Simulation summary

- CuMgVO4 (copper magnesium vanadium oxide) [Cmcm]: an optimally tuned hybrid (PBE-based) tuned short-range exact-exchange admixture 25.6 %, position variance ⟨r²⟩ − ⟨r⟩² of the tuning Wannier function 1.87 Å²
- Bi7Ta3O18 [P1]: an optimally tuned hybrid (PBE-based) tuned short-range exact-exchange admixture 17.2 %, position variance ⟨r²⟩ − ⟨r⟩² of the tuning Wannier function 1.76 Å²
- Ga3AlN4 (gallium aluminum nitride) [Pm]: an optimally tuned hybrid (PBE-based) tuned short-range exact-exchange admixture 26.4 %, position variance ⟨r²⟩ − ⟨r⟩² of the tuning Wannier function 1.34 Å²
- Na3W2N5 [I41]: an optimally tuned hybrid (PBE-based) tuned short-range exact-exchange admixture 18.3 %, position variance ⟨r²⟩ − ⟨r⟩² of the tuning Wannier function 1.72 Å²
- CsLaZnTe3 [Cmcm]: an optimally tuned hybrid (PBE-based) tuned short-range exact-exchange admixture 37.4 %, position variance ⟨r²⟩ − ⟨r⟩² of the tuning Wannier function 3.41 Å²
- MgMoN2 (magnesium molybdenum nitride) [P63/mmc]: an optimally tuned hybrid (PBE-based) tuned short-range exact-exchange admixture 7.7 %, position variance ⟨r²⟩ − ⟨r⟩² of the tuning Wannier function 3.36 Å²
- rock-salt MgSe [Fm-3m]: an optimally tuned hybrid (PBE-based) tuned short-range exact-exchange admixture 36.9 %, position variance ⟨r²⟩ − ⟨r⟩² of the tuning Wannier function 2.35 Å²
- CaFe2O4-type CaGa2O4: an optimally tuned hybrid (PBE-based) tuned short-range exact-exchange admixture 25.9 %, position variance ⟨r²⟩ − ⟨r⟩² of the tuning Wannier function 1.09 Å²
- CaGeO5Sn [C2/c]: an optimally tuned hybrid (PBE-based) tuned short-range exact-exchange admixture 27.0 %, position variance ⟨r²⟩ − ⟨r⟩² of the tuning Wannier function 0.93 Å²
- TlLuTe2 (thallium lutetium telluride) [R-3m]: an optimally tuned hybrid (PBE-based) tuned short-range exact-exchange admixture 31.1 %, position variance ⟨r²⟩ − ⟨r⟩² of the tuning Wannier function 4.61 Å²
- GeMgO3 ilmenite: an optimally tuned hybrid (PBE-based) tuned short-range exact-exchange admixture 28.3 %, position variance ⟨r²⟩ − ⟨r⟩² of the tuning Wannier function 0.86 Å²
- AlAsSeZn [R3m]: an optimally tuned hybrid (PBE-based) tuned short-range exact-exchange admixture 32.2 %, position variance ⟨r²⟩ − ⟨r⟩² of the tuning Wannier function 3.33 Å²
- O6Sb2U [C2/m]: an optimally tuned hybrid (PBE-based) tuned short-range exact-exchange admixture 38.2 %, position variance ⟨r²⟩ − ⟨r⟩² of the tuning Wannier function 1.75 Å²
- NaSbSe2 [R-3m]: an optimally tuned hybrid (PBE-based) tuned short-range exact-exchange admixture 22.9 %, position variance ⟨r²⟩ − ⟨r⟩² of the tuning Wannier function 3.76 Å²
- Ba4ZrN4 (barium zirconium nitride) [P-1]: an optimally tuned hybrid (PBE-based) tuned short-range exact-exchange admixture 11.9 %, position variance ⟨r²⟩ − ⟨r⟩² of the tuning Wannier function 2.82 Å²
- Ag2CdSiSeS3 [Cm]: an optimally tuned hybrid (PBE-based) tuned short-range exact-exchange admixture 28.7 %, position variance ⟨r²⟩ − ⟨r⟩² of the tuning Wannier function 2.03 Å²